| crystal | case | functional | remark | result |
|---|---|---|---|---|
| bare germanium (001) wafer surface, 2×1 reconstructed | neutral Al atom on Ge's site, 1.28 nm² surface cell | rev-vdW-DF2//r2SCAN+rVV10 | r2SCAN+rVV10 missed its lab check; may include the trapping of the dopant's carrier | layer-9-to-top-layer segregation energy, negative values favour segregation 0.13 eV; segregation energy from layer 9 to layer 2, negative if favorable 0.38 eV; energy change on moving the atom from the ninth to the third layer, between dimer rows -0.14 eV; energy of the atom in the third layer under a dimer row relative to the ninth layer -0.05 eV; segregation energy to the 4th atomic layer from the 9th, between the dimer rows (negative = energetically favored) -0.06 eV; ΔE(9→4) under a dimer row, negative when favorable 0.04 eV |
| Si(001)-(2×1):H at +1.5% in-plane strain | neutral Sn atom on Si's site, 2.44 nm² supercell | rev-vdW-DF2//r2SCAN+rVV10 | r2SCAN+rVV10 missed its lab check | segregation energy from the ninth atomic layer to the top atomic layer (negative if favourable) -0.10 eV; segregation energy from the ninth atomic layer to the second atomic layer (negative if favourable) -0.19 eV; segregation energy from the ninth atomic layer to the third atomic layer (between the dimer rows) (negative if favourable) -0.28 eV; segregation energy from the ninth atomic layer to the third atomic layer (under a dimer row) (negative if favourable) 0.10 eV; segregation energy from the ninth atomic layer to the fourth atomic layer (between the dimer rows) (negative if favourable) -0.20 eV; segregation energy from the ninth atomic layer to the fourth atomic layer (under a dimer row) (negative if favourable) 0.16 eV |
| Si(001)-(2×1):Br | neutral C atom on Si's site, 2.36 nm² surface cell | RPBE//r2SCAN+rVV10 | r2SCAN+rVV10 missed its lab check | layer-9-to-top-layer segregation energy, negative values favour segregation 0.57 eV; segregation energy from layer 9 to layer 2, negative if favorable -0.43 eV; energy change on moving the atom from the ninth to the third layer, between dimer rows 0.39 eV; energy of the atom in the third layer under a dimer row relative to the ninth layer -0.39 eV; segregation energy to the 4th atomic layer from the 9th, between the dimer rows (negative = energetically favored) 0.25 eV; ΔE(9→4) under a dimer row, negative when favorable -0.38 eV |
| clean Si(001)-2×1 (4-dimer supercell) | neutral Al atom on Si's site, 1.18 nm² surface cell | HSE06-D3(BJ)//r2SCAN+rVV10 | r2SCAN+rVV10 missed its lab check; may include the trapping of the dopant's carrier | layer-9-to-top-layer segregation energy, negative values favour segregation -1.43 eV; segregation energy from layer 9 to layer 2, negative if favorable -0.77 eV; energy change on moving the atom from the ninth to the third layer, between dimer rows -0.67 eV; energy of the atom in the third layer under a dimer row relative to the ninth layer -0.90 eV; segregation energy to the 4th atomic layer from the 9th, between the dimer rows (negative = energetically favored) -0.48 eV; ΔE(9→4) under a dimer row, negative when favorable -0.13 eV |
| Si(001)-(2×1):Cl | neutral In atom on Si's site, 2.36 nm² surface cell | RPBE//r2SCAN+rVV10 | r2SCAN+rVV10 missed its lab check | layer-9-to-top-layer segregation energy, negative values favour segregation -0.61 eV; segregation energy from layer 9 to layer 2, negative if favorable -0.19 eV; energy change on moving the atom from the ninth to the third layer, between dimer rows -0.35 eV; energy of the atom in the third layer under a dimer row relative to the ninth layer 0.02 eV; segregation energy to the 4th atomic layer from the 9th, between the dimer rows (negative = energetically favored) -0.28 eV; ΔE(9→4) under a dimer row, negative when favorable 0.14 eV |
| clean Si(001)-(2×1) under −1.5% biaxial strain | neutral Ge atom on Si's site, 2.29 nm² surface cell | rev-vdW-DF2//r2SCAN+rVV10 | r2SCAN+rVV10 missed its lab check | layer-9-to-top-layer segregation energy, negative values favour segregation -0.43 eV; segregation energy from layer 9 to layer 2, negative if favorable -0.05 eV; energy change on moving the atom from the ninth to the third layer, between dimer rows -0.05 eV; energy of the atom in the third layer under a dimer row relative to the ninth layer 0.01 eV; segregation energy to the 4th atomic layer from the 9th, between the dimer rows (negative = energetically favored) -0.05 eV; ΔE(9→4) under a dimer row, negative when favorable 0.02 eV |
| Cl-covered Si(001)-2×1 | neutral N atom on Si's site, 2.36 nm² cell | rev-vdW-DF2//r2SCAN+rVV10 | r2SCAN+rVV10 missed its lab check; includes a rearrangement of the surface; the dopant has lost some of that site's bonds | layer-9-to-top-layer segregation energy, negative values favour segregation -0.75 eV; segregation energy from layer 9 to layer 2, negative if favorable -0.74 eV |
| Ge(001)-(2×1):Cl | neutral B atom on Ge's site, 1.28 nm² surface cell | r2SCAN+rVV10 | this method missed its lab check | layer-9-to-top-layer segregation energy, negative values favour segregation -0.04 eV; segregation energy from layer 9 to layer 2, negative if favorable -0.01 eV; energy change on moving the atom from the ninth to the third layer, between dimer rows 0.25 eV; energy of the atom in the third layer under a dimer row relative to the ninth layer -0.02 eV; segregation energy to the 4th atomic layer from the 9th, between the dimer rows (negative = energetically favored) 0.18 eV; ΔE(9→4) under a dimer row, negative when favorable -0.12 eV |